Calculated properties

Task: estimate the r2SCAN on r2SCAN+rVV10 geometries result for a slab model of the orthorhombic Pca21 HfO₂ (010) surface (free-standing, 6 cation layers) (polar axis along c, 2 HF adsorbed on each surface per 26 Å² cell) (remark: not checked against measurements; the bare film is only metastable).
Answer: energy change from the bare film (per HF taken up, negative if favorable) -2.502 eV